DFT results

1. CuO, sheet, uniaxial strain of +2.4% in the sheet plane, transverse to the shortest primitive vector, no Poisson relaxation: revPBE work function Φ 4.81 eV
2. HfSnS2Se2, sheet: DFT-r2SCAN (remark: doubtful) work function Φ 6.25 eV
3. HfVS4, sheet, both in-plane lattice constants changed by +4%: DFT-PBEsol work function Φ 6.00 eV
4. Cu3GeSe4, sheet, lattice parameters set to Sn3GeSe4 values: DFT-PBE (remark: doubtful) work function Φ 5.55 eV
5. TaSTe, sheet, both in-plane lattice constants changed by +1%: DFT-PBE (remark: doubtful) work function Φ 4.15 eV
6. TlP, sheet: HSEsol (remark: doubtful: this k-mesh is coarse for a metal) work function Φ 5.56 eV
7. MoSeTe, sheet, lattice parameters set to HfSeTe values: DFT-r2SCAN (remark: doubtful) work function Φ 5.25 eV
8. MoSnSe4, sheet: DFT-PBE work function Φ 5.14 eV
9. WMoReS6, sheet: DFT-PBEsol work function Φ 4.19 eV
10. SnSTe, sheet, lattice parameters set to MoSTe values: DFT (LDA) (remark: doubtful) work function Φ 5.84 eV
11. In2Te3, sheet: DFT-PBEsol work function Φ 5.34 eV
12. HfZrSn2Se8, sheet: DFT (LDA) work function Φ 6.05 eV
13. VS2, sheet, lattice parameters set to VSe2 values: vdW-DF work function Φ 6.10 eV
14. MoReS4, sheet: DFT (LDA) work function Φ 4.74 eV
15. GeSb2Se4, sheet, both in-plane lattice constants changed by +4.8%: rev-vdW-DF2 (remark: doubtful) work function Φ 6.08 eV
16. TaMoS4, sheet, uniaxial strain of -0.5% in the sheet plane, transverse to the shortest primitive vector: DFT-PBEsol work function Φ 5.97 eV
17. TiReS4, sheet: DFT-PBE work function Φ 5.79 eV
18. NiO, sheet: DFT-PBEsol work function Φ 4.96 eV
19. MnFeSSe, sheet, uniaxial strain of +2.4% in the sheet plane, transverse to the shortest primitive vector, no Poisson relaxation: DFT (LDA) (remark: doubtful) work function Φ 4.73 eV
20. NbO2, sheet, +1.6% uniaxial strain along a shortest lattice vector, other dimensions held: DFT-PBEsol (remark: doubtful: the cells may differ in a second way, such as a distortion that only some of them made, so their differences needn't come from the stated change) work function Φ 7.04 eV
21. GeSc2Se4, sheet: DFT (LDA) work function Φ 5.37 eV
22. Sn3Se5Te, sheet, lattice parameters set to Mo3Se5Te values: vdW-DF-cx (remark: doubtful) work function Φ 5.47 eV
23. ScGeInTe4, sheet: DFT-HSE06 (remark: doubtful: this k-mesh is coarse for a metal) work function Φ 5.23 eV
24. TaMoSe4, sheet: DFT-r2SCAN work function Φ 5.56 eV
25. FeCoTe2, sheet, +1.5% biaxial strain in its plane: DFT-PBEsol (remark: doubtful) work function Φ 4.00 eV
26. Zr2SSe2Te, sheet, both in-plane lattice constants changed by -1%: DFT-PBE (remark: doubtful) work function Φ 5.05 eV
27. TaSe2, sheet, on the lattice of TaS2: DFT-PBEsol work function Φ 4.75 eV
28. HfSeTe, sheet, on the lattice of WSeTe: DFT-HSE06 (remark: doubtful: this k-mesh is coarse for a metal) work function Φ 4.47 eV
29. GeSc2Te4, sheet: DFT-PBE (remark: doubtful) work function Φ 4.84 eV
30. NbS2, sheet: DFT-r2SCAN work function Φ 5.43 eV
31. TiZrTaSe6, sheet: DFT (LDA) work function Φ 5.35 eV
32. W2ReS5Se, sheet: r2SCAN+rVV10 (remark: doubtful) work function Φ 3.98 eV